crystal & space group & case & functional & result \\
\hline
scandium zirconium antimonide (ScZr3Sb2) & I4mm & - & r2SCAN & theoretical band gap with spin-orbit coupling 0.00 eV \\
Gd2ZnTiO6 & P21/c & - & r2SCAN & volume 11.6 Å³ per atom \\
Te2SeO7 & Pmn21 & T = 300 K & r2SCAN+rVV10 & lattice thermal conductivity 1.6 W/(m K); isotopically pure lattice thermal conductivity 1.6 W/(m K); lattice thermal conductivity in 100 nm grains 1.3 W/(m K); lattice thermal diffusivity 0.78 mm²/s; isochoric heat capacity 2.07 MJ/(m³ K); heat capacity weighted anharmonic linewidth percent of frequency 2.8 \\
Sc3InS6 & R3 & holes & r2SCAN + spin-orbit coupling & Seebeck coefficient at 900 K (doping 1e+18 per cm³) 742 μV/K; Seebeck coefficient at 900 K (doping 1e+19 per cm³) 544 μV/K; Seebeck coefficient at 900 K (doping 1e+20 per cm³) 350 μV/K; Seebeck coefficient at 900 K (doping 1e+21 per cm³) 178 μV/K \\
VSbSe3 & Pnma & - & r2SCAN+rVV10 & rms displacement along one axis at 0 K (V) 0.044 Å; rms displacement along one axis at 0 K (Sb) 0.044 Å; rms displacement along one axis at 0 K (Se) 0.043 Å \\
Y4Zr3O12 & P1 & - & r2SCAN & highest polar longitudinal frequency 718 cm-1 \\
copper indium tin selenide (CuInSnSe4) & I-4 & - & r2SCAN+rVV10 & isochoric specific heat at 298 K 0.272 J/(g K) \\
LiMg2Tl intermetallic & Fm-3m & holes & HSE06 + spin-orbit coupling & Seebeck coefficient at 900 K (doping 1e+18 per cm³) -16 μV/K; Seebeck coefficient at 900 K (doping 1e+19 per cm³) -16 μV/K; Seebeck coefficient at 900 K (doping 1e+20 per cm³) -15 μV/K; Seebeck coefficient at 900 K (doping 1e+21 per cm³) -3 μV/K \\
strontium dysprosium sulfide (SrDy2S4) & Pnma & - & r2SCAN & highest phonon frequency 352 cm-1; highest longitudinal phonon frequency at gamma 352 cm-1; mean phonon frequency 175 cm-1; Debye temperature of the mean phonon frequency 336 K; widest phonon gap 20 cm-1; zero point energy 32.5 meV/atom \\
Sc4RhIr2 & R-3m & - & r2SCAN & resistivity at 300 K 23.0 μΩ cm \\
Ga2CaSe2S2 & Cccm & - & r2SCAN & rms displacement along one axis at 0 K (Ca) 0.063 Å; rms displacement along one axis at 0 K (Ga) 0.044 Å; rms displacement along one axis at 0 K (Se) 0.044 Å; rms displacement along one axis at 0 K (S) 0.055 Å \\
B6P (boron subphosphide) & R-3m & holes & r2SCAN + spin-orbit coupling & Seebeck coefficient at 300 K (doping 1e+18 per cm³) 651 μV/K; Seebeck coefficient at 300 K (doping 1e+19 per cm³) 454 μV/K; Seebeck coefficient at 300 K (doping 1e+20 per cm³) 262 μV/K; Seebeck coefficient at 300 K (doping 1e+21 per cm³) 87 μV/K \\
calcium bismuth niobium oxide (Ca2BiNbO6) & Cmc21 & - & r2SCAN & powder d 1.50 pm/V; largest d with pump and harmonic polarised alike 2.77 pm/V; Miller ratio 0.068 pm/V \\
C6H6AgClN4O4 & P-1 & conduction electrons & HSE06 + spin-orbit coupling & Seebeck coefficient at 900 K (doping 1e+18 per cm³) -754 μV/K; Seebeck coefficient at 900 K (doping 1e+19 per cm³) -556 μV/K; Seebeck coefficient at 900 K (doping 1e+20 per cm³) -357 μV/K; Seebeck coefficient at 900 K (doping 1e+21 per cm³) -154 μV/K \\
CdCl2 & R-3m & - & r2SCAN+rVV10 and r2SCAN & electron Frohlich coupling 1.91; electron polaron binding 56 meV; electron polaron mass 0.54 m_e; hole Frohlich coupling 4.64; hole polaron binding 141 meV; mean longitudinal polar phonon 28 meV \\
BaZnIn2Sn intermetallic & I4mm & - & r2SCAN & electron phonon coupling lambda 0.30; three lowest branches share of lambda 33 %; superconducting temperature 0.00 K; superconducting temperature anisotropic 0.00 K; Sommerfeld coefficient with phonon enhancement 3.2 mJ/(K² mol of formula units); states of both spins at Fermi level 0.21 per eV per atom \\